We ran r2SCAN + spin-orbit coupling on vacancy-ordered double perovskite cesium hexachlorotechnetate and found that its Tc orbital moment for magnetization along the c axis is -0.019 μB and its orbital moment of Tc for a-axis magnetisation is -0.019 μB.

When lanthanum cobalt germanide (La2CoGe) [P2_1/m, No. 11] is calculated with r2SCAN + spin-orbit coupling, the orbital moment of Co with magnetisation in the [1 0 −0.39] direction is 0.089 μB.